Crystal & Symmetry & Method & Result \\
\hline
cubic Zn2AgCu & Fm-3m & PET-OMAD-S (machine-learned potential) & E_form -0.1 eV/atom \\
trigonal ZrTi2S4Se2 & P3m1 & rVV10 & lowest zone-center optical phonon frequency (negative if imaginary) 24.85 1/cm \\